First-principles data

* ordered SrTe0.25Se0.75 (space group P4/mmm): SevenNet-0 (machine-learned potential) lowest optical phonon at the zone centre (negative if imaginary) 40.69 cm⁻¹